Calculated properties

hafnium(IV) oxide in Pca2$_{1}$, #29, complex formed by a H interstitial and substitutional Ta on the Hf site, most favourable atomic arrangement for each defect charge by DD-r²SCAN (remark: not checked against measurements) → V$_{rel}$ (q = 0) -1.1 Å³, slope of the defect formation energy versus biaxial strain in the (001) plane (tensile positive) for charge state 0 19 meV/%, strain derivative of the defect formation energy under uniaxial tension along [100], charge state 0 26 meV/%
amorphous indium zinc oxide with an atomic In:Zn ratio of 5:1, O atom (bonded to 4 In; 3.67 Å from the defect) at interstitial H (charge -1; as H on metal; nearest metals In at 1.7 Å, In at 1.8 Å, In at 2.7 Å, Zn at 3.4 Å and Zn at 3.6 Å) by r2SCAN (remark: such values missed their lab check; a learned potential made the glass; usually not the lowest form at this charge) → C_Q(¹⁷O) -2.13 MHz, asymmetry η$_{Q}$ of the quadrupole coupling tensor 0.74
clean Ru(0001) surface, C atom (bonded to 3 H and C; C-C 1.50 Å; one of 2 alike) of intact adsorbed (3-aminopropyl)triethoxysilane, adsorbed at an areal density of 0.63/nm² by PBEsol ΔSCF on r²SCAN+rVV10 geometries (remark: its lab check passed, but had no case like this) → BE(C 1s) relative to the Fermi edge with single-line experimental calibration 284.95 eV
an O vacancy with added N near the interface of amorphous La2O3 on amorphous SiO2, 1.8 Å into the amorphous La2O3 from interface 1 by HSE06 (remark: one site in one model; shallow levels aren't counted; the passivant doesn't stay bonded at the defect; the defect moves or rebonds away from this site; includes a wider rearrangement of the stack; a more oxidized form may be more stable; its depth differs with its charge) → q(E$_{F}$ = E$_{VBM}$), a-La$_{2}$O$_{3}$ 5 e, stable charge state at the CBM of amorphous La$_{2}$O$_{3}$ -1 e
reactant complex of the gas-phase oxidative addition Rh(C2H4)Cp + HF → RhH(C2H4)CpF, total electron spin 0 by PW6B95-D3(BJ)//ωB97X-D3(BJ) (remark: not checked against measurements) → H(298 K) − ΣH(free reactants, 298 K) -23.9 kJ/mol
Zn2SnO4 (P4122) with Sb on 3.12% of the Zn sites (7.7×10²⁰ cm⁻³), periodic array of neutral dopants, site beside 4 O, at the undoped r2SCAN lattice, site symmetry 2, no spin-orbit coupling by LAK on r²SCAN geometries (remark: not checked against measurements) → relative band velocity at E$_{F}$ (doped/undoped, with the dopant-array band-folding correction) 0.91, spectral weight of the band crossing E$_{F}$ after unfolding 87 %, Sb contribution to the band at the Fermi level 2.8 %, percentage contribution of the replaced atom to the undoped band at the Fermi level 1.1 %
amorphous Ga$_{2}$O$_{3}$ (a-Ga$_{2}$O$_{3}$), O atom (bonded to 3 Ga; 3.21 Å from the defect) at an O vacancy (charge +2; the missing O was bonded to 2 Ga; nearest metals Ga at 2.5 Å, Ga at 2.9 Å, Ga at 3.2 Å, Ga at 3.4 Å and Ga at 3.6 Å) by HSE06 on r²SCAN geometries (remark: such values missed their lab check; a learned potential made the glass; includes a lasting rearrangement of the glass) → C_Q(¹⁷O) 4.34 MHz
reaction Mo(Cp)* + H* → Mo* + CpH* on Si-terminated Mo5Si3(110) by rev-vdW-DF2 → TS Mo···C distance (bond cleavage) 3.10 angstrom, d(C–H) at the transition state for the incipient bond 1.10 angstrom, absolute value of the transition-state imaginary frequency, frozen slab 66 cm⁻¹, net Bader charge of the adsorbate at the transition state -0.71 e, ΔE$_{ZPE}$‡ for the forward reaction 0.02 eV
rock salt ZnO with Se on 2.08% of the anion sites, stress-free, Zn48O47Se cell by r2SCAN (remark: the same calculation in HSE06 missed its lab check) → theoretical VBM–CBM gap (counting any defect levels) 1.33 eV
the reaction Al(CH3)3* → Al(CH3)2* + CH3* on Al-terminated Al3Ta(110) precovered with 8.6 CH3O per nm², 1.4 nm² cell by r²SCAN+rVV10//rev-vdW-DF2 (remark: the same calculation in rev-vdW-DF2 missed its lab check on clean surfaces' barriers; an adsorbed state may be short-lived; the layer has a lower arrangement that the search missed; the saddle has no imaginary mode on a rigid slab; the surface itself rearranges; the layer rearranges into a higher form than its reference, and a lower one may exist; getting through the layer probably has a higher barrier) → activation barrier relative to the adsorbed reactant 2.13 eV
monoclinic ZrO2(010) between TiN(001) electrodes with 5.5 more O per nm², Ti atom (bonded to 1 O at 1.83 Å, 4 N at 1.95 to 2.23 Å and 1 F at 2.36 Å; bonded to the added F; in the electrode's outer plane) at F on N's site (in the electrode's outer plane) in a stack by LAK ΔSCF on r²SCAN geometries (remark: atoms' shifts narrowly missed their lab check; one small model of the interface) → Ti 2p3/2 CEBE (zero at E$_{F}$, scale calibrated to one measured line) 455.63 eV, shift in the titanium 2p binding energy from its average in the interior of the electrode in the structure without the defect 0.71 eV
cubic lanthanum sesquioxide, substitutional Al on the La site, 24d site, 6-fold O coordination, mean distance 2.45 Å by G0W0@r²SCAN + r²SCAN relaxation energies (remark: the carriers may be the host's own; r2SCAN misplaces the host's 4f levels; a charge may not be stable; the host's gap may be too narrow; the carriers probably lie mostly on the host's atoms; not converged with the cell's size; not checked against measurements) → transition level (+2/0) above E$_{v}$ 1.15 eV
bilayer MoSSe along the AbA BcB → AbA CaC sliding path (bottom layer S-Mo-Se, top layer Se-Mo-S, read upward), under a normal load of 8 GPa, stacking sequence read from the bottom, uppercase = anion by HSE06-D3(BJ) on r²SCAN+rVV10 geometries (remark: not checked against measurements) → change in the vacuum-to-vacuum electric potential difference, top minus bottom 214.5 mV, switchable 2D sheet polarization (half the size of the change in dipole per area normal to the plane) 0.950 pC/m
a Ge dangling bond (backed by two Si and one Ge) with added F near the interface of SiO2 on relaxed Si0.5Ge0.5(001), 0.9 Å into the Si0.5Ge0.5 from interface 1 by HSE06 (remark: one site in one model; one charge is only metastable; a lower structure may be missing; the passivant doesn't stay bonded at the defect; the defect moves or rebonds away from this site; this method missed its lab check) → ε(0/-1) − E$_{VBM}$, Si$_{0.5}$Ge$_{0.5}$ 1.55 eV, ε(0/-2) − E$_{VBM}$, Si$_{0.5}$Ge$_{0.5}$ 1.36 eV, ε(-1/-2) − E$_{VBM}$, Si$_{0.5}$Ge$_{0.5}$ 1.17 eV
Ni growth on Ni(111) by thermal ALD with Ni(iPr-dad)2, CH$_{3}$CH$_{2}$I and H$_{2}$ pulses, in that order, doses: 10 Pa for 2 s then 100 Pa for 10 s then 100 Pa for 10 s, with 5 s purges, iPr-dad: 1,4-diisopropyl-1,4-diazabutadiene by a mean-field microkinetic model on r²SCAN+rVV10//rev-vdW-DF2 (worse than guessing on published processes) (remark: this model missed its lab check; the model has no sink for the precursor's carbon, so any that stays limits growth; no sign that the precursor is stable) → ALD process window, max. temperature (50–400 °C scanned) 400 °C
monolayer of MoS2, then modified (S replaced by 2 O: 2.9 per nm²), recoil ejection of SO from the surface, centre-of-mass kick of 2.449 eV on SO along the outward normal, anchored by 2 S-O bonds, S 0.87 Å under the highest atom, 1.40 nm² cell, 0 K, one trajectory, fragment defined as the kicked atoms plus attached ligands, excluding any that came off by r²SCAN molecular dynamics (remark: may be off, as the trajectory didn't conserve energy well) → normal-component kinetic energy of the leaving fragment at 19.81 fs 1.53 eV, normal-component kinetic energy of the leaving fragment at 40.81 fs 1.02 eV, normal-component kinetic energy of the leaving fragment at 67.81 fs 0.66 eV, normal-component kinetic energy of the leaving fragment at 103.81 fs 0.40 eV, normal-component kinetic energy of the leaving fragment at 163.81 fs 0.03 eV, normal-component kinetic energy of the leaving fragment at 394.8 fs 0.10 eV